Calculated properties

compound; system; method; remark; thermochemical threshold at 0 K [eV]
the gas-phase dissociative electron attachment e⁻ + Ta(NMe2)4 → Ta(NMe2)3⁻ + NMe2; -; B2GP-PLYP-D3(BJ)//ωB97X-D3(BJ); "not checked against measurements; spin-contaminated; an electronic state is unsure"; 4.05
the gas-phase dissociative ionization e⁻ + GeH2(NH2)2 → GeH2(NH2)⁺ + NH2 + 2 e⁻; -; CCSD(T)//ωB97X-D3(BJ); not checked against measurements; 10.45
gas-phase dissociative electron attachment e⁻ + SiH2(SMe2) → SiH(SMe2) + H⁻; -; PBE0-D3(BJ)//ωB97X-D3(BJ); not checked against measurements; 2.51
dissociative electron attachment to gas-phase SiF₂I yielding I⁻ and SiF₂; -; CCSD(T)//ωB97X-D3(BJ); not checked against measurements; -1.88
gas-phase dissociative ionization e⁻ + InMe2(NCO) → InMe2 + NCO⁺ + 2 e⁻; -; ωB97M-V//ωB97X-D3(BJ); not checked against measurements; 15.85
gas-phase dissociative ionization e⁻ + SiMe3F → SiMe3⁺ + F + 2 e⁻; -; B2GP-PLYP-D3(BJ)//ωB97X-D3(BJ); not checked against measurements; 12.98
gas-phase dissociative electron attachment e⁻ + C6F14 → n-C3F7⁻ + n-C3F7; parent molecule: perfluorohexane; B2GP-PLYP-D3(BJ)//ωB97X-D3(BJ); not checked against measurements; 1.56
gas-phase electron-impact dissociative ionization CClBrI₂ + e⁻ → Br⁺ + CClI₂ + 2e⁻; -; B2GP-PLYP-D3(BJ)//ωB97X-D3(BJ); this method's mean absolute error is over its lab check's limit; 13.87
F⁻ formation from gaseous BF(OH)₂ by electron-induced ion-pair dissociation, leaving B(OH)₂⁺; -; ωB97M-V//ωB97X-D3(BJ); not checked against measurements; 10.56
the gas-phase ion-pair formation e⁻ + HfF2(NH3) → HfF2⁻ + NH3⁺ + e⁻; -; PBE0-D3(BJ)//ωB97X-D3(BJ); "not checked against measurements; the spin-orbit correction may lower a closed shell slightly too much"; 10.04
reaction GeHF₂(g) + e⁻ → GeHF⁺(g) + F(g) + 2e⁻; -; CCSD(T)//ωB97X-D3(BJ); not checked against measurements; 13.64
the gas-phase dissociative ionization e⁻ + AlCl(PH3) → AlCl⁺ + PH3 + 2 e⁻; -; r2SCAN-D4//ωB97X-D3(BJ); not checked against measurements; 9.10
gas-phase dissociative electron attachment e⁻ + SbHMe → SbH⁻ + CH3; -; r2SCAN-D4//ωB97X-D3(BJ); not checked against measurements; 0.82
reaction SiCl₃(g) + e⁻ → SiCl₂⁺(g) + Cl(g) + 2e⁻; -; r2SCAN-D4//ωB97X-D3(BJ); not checked against measurements; 12.47
gas-phase ion-pair formation e⁻ + ZnMe(SiH3) → ZnMe⁺ + SiH3⁻ + e⁻; -; PBE0-D3(BJ)//ωB97X-D3(BJ); not checked against measurements; 8.88
gas-phase dissociative ionization e⁻ + GaMe(NH2) → Ga(NH2)⁺ + CH3 + 2 e⁻; -; r2SCAN-D4//ωB97X-D3(BJ); not checked against measurements; 9.63